Calculated properties

Within rev-vdW-DF2, the reaction Ru(cymene)(tmm)* → Ru(CH2C(CH)CH2)(cymene)* + H* on Ru(0001) (cymene: p-cymene, tmm: trimethylenemethane) (remark: this method missed its lab check; the path may rise further; only an estimate, as no saddle converged) is found to have an intrinsic activation energy of the surface step, from the adsorbed reactant of 0.55 eV and an energy of the activated complex relative to the reactant in the gas phase of -1.25 eV.
Within RPBE//rev-vdW-DF2, NH3* → NH2* + H* on Ir(111) already carrying 7.8 × 10¹⁴ F adatoms/cm² (supercell area of 1.03 nm²) is found to have an intrinsic activation energy of the surface step, from the adsorbed reactant of 2.16 eV, an activation energy of the reverse reaction from the separately adsorbed products of 0.87 eV and a ΔΔE_TS (covered − clean, each vs. gas phase) of -0.46 eV.
Mo–OH bond cleavage in adsorbed Mo(OH), giving Mo* + OH*, on Mo(110) was studied in rev-vdW-DF2 (remark: this method missed its lab check), where its intrinsic activation energy of the surface step, from the adsorbed reactant equals 0.28 eV.
cyclo[CH(SiI2)CHCHCHCH]* → Cp* + SiI2* (* = adsorbed) on Si-terminated tetragonal MoSi2(112) was studied in rev-vdW-DF2 (remark: this method missed its lab check; the surface itself rearranges), where its intrinsic activation energy of the surface step, from the adsorbed reactant equals 1.13 eV.
Within RPBE//rev-vdW-DF2, CH2CNHC(ads) → CH2CNC(ads) + H(ads) on the Rh(111) surface is found to have an intrinsic activation energy of the surface step, from the adsorbed reactant of 1.34 eV.